Simulation summary

1. wz-AlN:Zn,Hf with 8.33% Zn and 8.33% Hf as percentages of all cation sites, fully relaxed, single Al40Zn4Hf4N48 SQS: DFT-HSE06 (remark: the same calculation in r2SCAN+rVV10 missed its lab check) kt2 (electromechanical coupling) 8.8 %
2. wurtzite Al0.83Sc0.17N with Ga on 50% of the cation sites, stress-free, one quasi-random Ga24Al16Sc8N48 cell: DFT-PBEsol (remark: the same calculation in r2SCAN+rVV10 missed its lab check) kt2 (electromechanical coupling) 6.2 %
3. wurtzite-type ZnO with magnesium substituted on 16.7% of the cation sites, (0001)-oriented film at -3% biaxial strain, single Zn40Mg8O48 special quasirandom structure: DFT (LDA) (remark: not checked against measurements) kt2 (electromechanical coupling) 4.5 %
4. wurtzite-type AlN with scandium substituted on 41.7% of the cation sites, fully relaxed, single Al28Sc20N48 SQS: DFT-HSE06 (remark: the same calculation in r2SCAN+rVV10 missed its lab check; functionals disagree widely) kt2 (electromechanical coupling) 28.4 %